* Rb2BaP2O7 (R-3m, No. 166): hybrid DFT (HSE06) magnetic moment 0.0 Bohr magnetons per atom
* SmSCl (Pmmn, No. 59): vdW-DF-cx (remark: 4f moments left out) magnetic moment 0.0 Bohr magnetons per atom
* V2CN (P4/mmm, No. 123): DFT (r2SCAN) magnetic moment 0.0 Bohr magnetons per atom
* AlTi3CN3 (Pm-3m, No. 221): DFT (r2SCAN) magnetic moment 0.0 Bohr magnetons per atom
* K2Mn5S6 (F222): DFT (r2SCAN) magnetic moment 0.4 Bohr magnetons per atom
* YCoGa4 (Pmma, No. 51): DFT (r2SCAN) magnetic moment 0.0 Bohr magnetons per atom
* Nb5C4S (R-3m, No. 166): DFT (PBE) magnetic moment 0.0 Bohr magnetons per atom
* CeMnRu2Si2 (Cmmm, No. 65): DFT (r2SCAN) magnetic moment 0.4 Bohr magnetons per atom
* OH2BrCl3 (Cm, No. 8): DFT (r2SCAN) magnetic moment 0.0 Bohr magnetons per atom
* LuO (Fm-3m, No. 225): hybrid DFT (HSE06) magnetic moment 0.0 Bohr magnetons per atom
* NbNBr (Pmmn, No. 59): r2SCAN+rVV10 magnetic moment 0.0 Bohr magnetons per atom
* LuMg2AlTe5 (P-3m1, No. 164): r2SCAN+rVV10 magnetic moment 0.0 Bohr magnetons per atom
* Fr2CdNiF6 (P6_3/mmc, No. 194): r2SCAN+U (remark: the magnetic order is undecided) magnetic moment 0.0 Bohr magnetons per atom
* BaBiCuS3 (Cmcm, No. 63): DFT (r2SCAN) magnetic moment 0.0 Bohr magnetons per atom
* LiAlAsCl7 (P63mc): r2SCAN+D4 magnetic moment 0.0 Bohr magnetons per atom
* Ni2CuZn (Fm-3m): DFT (r2SCAN) magnetic moment 0.0 Bohr magnetons per atom
* ordered K0.5Na2.5Bi (P4/mmm, No. 123): r2SCAN+rVV10 magnetic moment 0.0 Bohr magnetons per atom
* V2O3F (Amm2, No. 38): r2SCAN+U magnetic moment 0.5 Bohr magnetons per atom
* CdI2-type TiCl2 (P-3m1): r2SCAN+rVV10 magnetic moment 0.0 Bohr magnetons per atom
* Pa2O5 (Pbam, No. 55): DFT (r2SCAN) magnetic moment 0.0 Bohr magnetons per atom
* Li3N-type Na3N: DFT (r2SCAN) magnetic moment 0.0 Bohr magnetons per atom
* Ti2Be (P4/mmm): r2SCAN+rVV10 (remark: the magnetic order is undecided) magnetic moment 0.0 Bohr magnetons per atom
* Mn6Co7 (R-3m): DFT (PBE) magnetic moment 0.0 Bohr magnetons per atom
* Sc3Mn2Si3 (Cmcm, No. 63): DFT (r2SCAN) magnetic moment 0.0 Bohr magnetons per atom
* GaVF3 (R3m, No. 160): r2SCAN+U magnetic moment 0.0 Bohr magnetons per atom
* Pb2(BF4)F3 (Fdd2, No. 43): DFT (PBE) magnetic moment 0.0 Bohr magnetons per atom
* Ba2Ca2As2O (I4/mmm, No. 139): DFT (r2SCAN) magnetic moment 0.0 Bohr magnetons per atom
* Cs2Hg3Te2O10 (C2/m, No. 12): DFT (r2SCAN) magnetic moment 0.0 Bohr magnetons per atom
* ordered Rb0.5K1.5PdC2 (Pm, No. 6): r2SCAN+rVV10 magnetic moment 0.0 Bohr magnetons per atom
* AgMnCl3 (P6322): r2SCAN+rVV10 magnetic moment 0.0 Bohr magnetons per atom
* CsNaSe (P2_13, No. 198): DFT (PBE) magnetic moment 0.0 Bohr magnetons per atom
* AlSeI (Pca2_1, No. 29): HSE06+D3 magnetic moment 0.0 Bohr magnetons per atom